Computed values

- C5H5AgClN3O3 in P21212, F on O's site, site 4c at 0.13 0.4 0.53, in equilibrium with the phases into which the crystal would decompose: r²SCAN+rVV10 with HSE06 band edges formation energy with the Fermi level at midgap 0.13 eV
- chalcopyrite AgInSe2 in I-42d, tetragonal, Sn substitutional on In (Sn_{In}), in the growth that favours it most: r²SCAN+rVV10 with HSE06 band edges (remark: further charges may be stable) formation energy with the Fermi level at midgap 0.18 eV